Ca8Sn2Te9 (P-3m1, #164) by r²SCAN → volume 33.7 A^3/atom
La16In15IrO48 (P-1, #2) by r²SCANh → formation energy per atom -2.78 eV atom⁻¹
Mg5SeS4 (C2/m) by HSE06+D3 → calculated direct band gap 3.63 eV, calculated band-gap energy (incl. SOC) 3.44 eV, ρ 3.17 g cm⁻³, E_hull (compound itself excluded from the hull) 8 meV atom⁻¹
Cs6Sb2Se7 (P21/m, #11) by HSE06+D3 → calculated VBM–CBM gap 2.14 eV
MgZnO2 (Pmc21) by the study of doping limits (r²SCAN, against HSE06's band edges) → n-type doping limit below the conduction band minimum -1.14 eV, VBM-referenced Fermi energy at the hole-doping limit 0.26 eV, min(n-type doping limit below CBM, p-type doping limit above VBM) -1.14 eV
RbCu2PaS4 (Cmcm) by HSE → calculated VBM–CBM gap 1.90 eV
K4CuCl5 (C2/m) by derived from HSE06, and from the study of self-trapping (r²SCAN, with the carrier's self-interaction removed), with any spin-orbit correction → calculated separation of the self-trapped hole level from the CBM (any SOC correction included in the gap) 2.82 eV
PdAuBi (P63/mmc, #194) by r²SCAN+rVV10 → net magnetization 0.00 μB per atom